formula  symmetry  functional  surface energy [J/m^2]
BeMgF₄(0001) surface  P3₁21, no. 152  r²SCAN+rVV10  0.6
Nb₆Zr₁₃C₁₈O₂(0001) surface  R3̄m, no. 166  r²SCAN  1.1